Computed values

We ran DFT-r2SCAN on Y4Al2O (I4/mmm) and found that its volumetric mass density is 4.19 g/cc, its signed distance to the hull of all other phases (positive above) is 81 meV per atom, its cohesive energy is 4.91 eV/atom and its DOS at the Fermi level is 0.33 per eV per atom.